DFT results

Pt3Nb13 (Amm2) by r²SCAN => density of states at the Fermi level 0.83 per eV per atom
Ba2PdGa3Al4 (P-4m2) by r²SCAN => bulk resistivity times mean free path along the axis where the product is largest 34.3 ×10⁻¹⁶ Ω m²
Ti2PdS4 (Fd-3m) by r²SCAN => first-neighbor distance r(Pd–S) 2.33 Å, first-neighbor distance r(Ti–S) 2.45 Å
Rh3HfSi2 (C2/m) by r²SCAN => calculated band gap including spin-orbit coupling 0.00 eV
Pu2AgKCl8 (P2/m) by HSE06 => calculated direct band gap 3.49 eV
Rb4As3 (Cmcm) by r2SCAN+rVV10 => mean Bader basin volume V_Bader of Rb 31.0 Å3, mean Bader basin volume V_Bader of As 42.6 Å3
Er3CuSnS7 (P63) by r²SCAN (remark: 4f levels left out) => rate of change of the band gap with pressure 25.4 meV/GPa, calculated band gap volume deformation potential -1.70 eV, calculated rate of change of the minimum vertical gap with the natural logarithm of volume -1.71 eV, bulk modulus B 67.0 GPa
In5Co2Ca (Immm) by r²SCAN => calculated density 6.96 g/cc